According to LDA, polar orthorhombic (Pca21) ZrO2 with Ga on 6.25% of the cation sites and compensating vacancies on 1.56% of the O sites ((111) film at 0% biaxial strain, one quasi-random Zr30Ga2O63 cell, single domain, axis 1 the long one and 3 along the polarization as counted from fluorite) (remark: not checked against measurements) has a C44 of 69 GPa, a C55 of 64 GPa and a C66 of 103 GPa. At the LDA level, polar orthorhombic (Pca21) HfO2 with Sc on 6.25% of the cation sites and compensating vacancies on 1.56% of the O sites ((111) thin film under +2% epitaxial strain, equal biaxial, one Hf30Sc2O63 SQS supercell, single-domain, Cartesian 1 along the longest lattice vector of the polar cell, 3 along +P with fluorite as the zero of polarization) (remark: not checked against measurements) shows a C44 of 81 GPa, a C55 of 75 GPa and a C66 of 114 GPa.